Calculated properties

crystal & system & method & remark & result \\
\hline
Pca2_1 HfO$_2$ (111) slab in vacuum (5 cation layers) & P ∥ c, 1×2 cell, 1 O²⁻ moved (P− face → P+ face) per 90 Å² & one-shot HSE06 on r2SCAN+rVV10 orbitals and geometries & not checked against measurements; the k-mesh can miss a band edge & electron affinity from the bulk CBM at the positive polar surface 1.97 eV; E$_{ea}$ relative to the bulk conduction-band edge (negatively polarised face) 1.72 eV \\
unsupported (110) nanosheet comprising 8 cationic layers of m-Hf$_{0.5}$Zr$_{0.5}$O$_2$ (P21/c) & hafnium planes alternating with zirconium planes, each surface carrying 3 NH in place of 3 O per 38 Å² cell & HSE06 on r2SCAN+rVV10 geometries & not checked against measurements; sensitive to the arrangement of H; the k-mesh can miss a band edge & bulk-referenced electron affinity (average of the two surfaces) 0.59 eV \\